Simulation summary

Q: What does hybrid DFT (HSE06) give for the (011) surface plane of orthorhombic SrLaAgSeS2 (space group Cmcm) (terminated by Ag over S, from the bulk band edges)?
A: The electron affinity is 3.78 eV.

Task: estimate the hybrid DFT (HSE06) result for the (01-2) surface plane of triclinic C12H12Br2N2Zn (space group P-1) (terminated by Br over H, from the bulk band edges).
Answer: electron affinity 2.53 eV

Q: What does hybrid DFT (HSE06) give for the (100) surface plane of cubic SnS2 (space group Fd-3m) (terminated by SnS2 over SnS2, from the bulk band edges)?
A: The electron affinity is 5.04 eV.
In experiments on SnS2 (P-3m1), the electron affinity is 4.24 eV.

Task: estimate the hybrid DFT (HSE06) result for the (001) surface plane of monoclinic ordered Sc0.125Al0.875N (space group Cm) (terminated by Al2N over N, from the bulk band edges).
Answer: electron affinity 1.61 eV

Task: estimate the r2SCAN+rVV10 result for the (01-1) surface plane of triclinic Te2O3F2 (space group P-1) (terminated by O over TeF, from the bulk band edges).
Answer: electron affinity 3.22 eV

Q: What does hybrid DFT (HSE06) give for the (001) surface plane of monoclinic InNb3O9 (space group P21) (terminated by 2 O over In, O and O, from the bulk band edges)?
A: The electron affinity is 4.15 eV.

Task: estimate the hybrid DFT (HSE06) result for the (010) surface plane of orthorhombic K2PdAs2 (space group Cmcm) (terminated by K over 2 As, from the bulk band edges).
Answer: electron affinity 0.88 eV

Q: What does DFT (r2SCAN) give for the (010) surface plane of orthorhombic NdP3O9 (space group C2221) (terminated by 2 O over 2 P, from the bulk band edges) (remark: 4f levels left out)?
A: The electron affinity is 4.15 eV.

Task: estimate the hybrid DFT (HSE06) result for the (001) surface plane of tetragonal ordered Mg0.5Hg0.5SiAs2 (space group I-4) (terminated by half a plane of As over MgSi, from the bulk band edges).
Answer: electron affinity 4.22 eV

Task: estimate the DFT (r2SCAN) result for the (10-10) surface plane of rhombohedral Bi6WO12 (space group R-3) (terminated by Bi over BiO (out of BiO2), half a plane of O, O (out of BiO2) and BiO2, from the bulk band edges).
Answer: electron affinity 2.05 eV

Q: What does r2SCAN+rVV10 give for the (11-1) surface of Cu2HgSiTe3S (space group Cm) (ending in half a plane of Hg over Te, from the bulk band edges)?
A: The electron affinity is 4.25 eV.

Task: estimate the DFT (r2SCAN) result for the (100) surface plane of tetragonal Ba2SrBN3 (space group P4/mmm) (terminated by half a plane of Ba2N over SrBN2, from the bulk band edges) (remark: The ionisation energy lies outside the usual range, so it may be wrong).
Answer: electron affinity 0.24 eV

Q: What does hybrid DFT (HSE06) give for the (1110) surface plane of tetragonal ordered Mg0.4Zn0.6Se0.2S0.8 (space group I-4m2) (terminated by Mg2Zn3SeS4 over Mg2Zn3SeS4, from the bulk band edges)?
A: The electron affinity is 3.30 eV.

Q: What does r2SCAN+rVV10 give for the (001) surface plane of monoclinic Ag(NH3)Br (space group P21/m) (terminated by H over 2 H, from the bulk band edges)?
A: The electron affinity is 2.36 eV.

Task: estimate the hybrid DFT (HSE06) result for the (010) surface plane of triclinic Y2Cu(SO4)2(TeO3)2 (space group P-1) (terminated by O over O and Te, from the bulk band edges).
Answer: electron affinity 3.98 eV

Q: What does DFT (r2SCAN) give for the (001) surface plane of monoclinic Y2CrO6 (space group C2/c) (terminated by YO over O, from the bulk band edges)?
A: The electron affinity is 4.10 eV.

Task: estimate the DFT (r2SCAN) result for the (001) surface of MgGaO(BO3) (space group Pnma) (ending in half a plane of O over Ga, from the bulk band edges).
Answer: electron affinity 3.83 eV

Task: estimate the hybrid DFT (HSE06) result for the (10-1) surface of Mn2O(BO3) (space group P21/c) (ending in O (out of Mn2O3B) over Mn2O2B (out of Mn2O3B) and O, from the bulk band edges).
Answer: electron affinity 3.13 eV

Q: What does hybrid DFT (HSE06) give for the (210) surface plane of orthorhombic Ag2CdGeS4 (space group Pna21) (terminated by Ag over AgS, from the bulk band edges)?
A: The electron affinity is 4.31 eV.

Task: estimate the DFT (r2SCAN) result for the (001) surface plane of monoclinic Sr2BN2I (space group P21/m) (terminated by N over B, from the bulk band edges).
Answer: electron affinity 1.55 eV

Task: estimate the hybrid DFT (HSE06) result for the (10-14) surface of CaMn(CO3)2 (space group R-3) (ending in O over O and CaMnC2O2, from the bulk band edges).
Answer: electron affinity 1.07 eV

Q: What does DFT (r2SCAN) give for the (11-23) surface plane of rhombohedral CaZn3(CO3)4 (space group R32) (terminated by O over 2 O and C, from the bulk band edges)?
A: The electron affinity is 2.13 eV.

Task: estimate the r2SCAN+rVV10 result for the (10-17) surface plane of rhombohedral CaLaPS (space group R3m) (terminated by half a plane of Ca over S, from the bulk band edges).
Answer: electron affinity 2.77 eV

Q: What does hybrid DFT (HSE06) give for the (110) surface plane of monoclinic C4H8Cl2NpO3 (space group C2/c) (terminated by H (out of HC) over H, C, half a plane of H, half a plane of C, half a plane of H, C, O, C (out of HC) and O, from the bulk band edges)?
A: The electron affinity is 3.93 eV.